First-principles data

crystal  space group  method  formation energy [eV/atom]
orthorhombic NiCoIrTa  Pmmm, No. 47  LDA  -0.5